DFT results

According to rVV10, ReNCl4 (I4) (at 6 GPa) (remark: without LO-TO splitting) has a highest phonon wavenumber at q = 0 (without LO–TO splitting) of 971 1/cm.

At the GGA-PBEsol level, Ga2Al2PSb3 (Amm2) (remark: without LO-TO splitting) shows a highest phonon wavenumber at q = 0 (without LO–TO splitting) of 379 1/cm.

According to LDA, F (No. 166) (under 4 GPa pressure) (remark: without LO-TO splitting) has a highest phonon wavenumber at q = 0 (without LO–TO splitting) of 982 1/cm.

At the r²SCAN level, Ni5Au (No. 123) (remark: without LO-TO splitting) shows a highest phonon wavenumber at q = 0 (without LO–TO splitting) of 278 1/cm.

According to EAM (force field), ZrTa (No. 129) (remark: without LO-TO splitting) has a highest phonon wavenumber at q = 0 (without LO–TO splitting) of 188 1/cm.

At the Stillinger-Weber (force field) level, Zn5S2SeTe2 (No. 160) (+1% axial strain in the [1-100] direction) (remark: without LO-TO splitting) shows a highest phonon wavenumber at q = 0 (without LO–TO splitting) of 439 1/cm.

At the GFN1-xTB (tight binding) level, In5AlP6 (No. 156) (remark: without LO-TO splitting) shows a highest phonon wavenumber at q = 0 (without LO–TO splitting) of 376 1/cm.

At the GGA-PBEsol level, red ZnP2 (-1.5% axial strain in the [001] direction) (remark: without LO-TO splitting) shows a highest phonon wavenumber at q = 0 (without LO–TO splitting) of 478 1/cm.

At the GGA-PBEsol level, Hf2CO (No. 129) (remark: without LO-TO splitting) shows a highest phonon wavenumber at q = 0 (without LO–TO splitting) of 590 1/cm.

At the r²SCAN level, Sr2N2F (No. 15) (remark: without LO-TO splitting) shows a highest phonon wavenumber at q = 0 (without LO–TO splitting) of 1231 1/cm.

According to GGA-PBEsol, CuAl2-type Ta2Ni ((001) plane strained biaxially by +3%) (remark: without LO-TO splitting) has a highest phonon wavenumber at q = 0 (without LO–TO splitting) of 364 1/cm.

According to GGA-PBEsol, Sn4SSe3 (No. 166) (-3.6% [1-100] uniaxial strain, lateral dimensions fixed) (remark: without LO-TO splitting) has a highest phonon wavenumber at q = 0 (without LO–TO splitting) of 214 1/cm.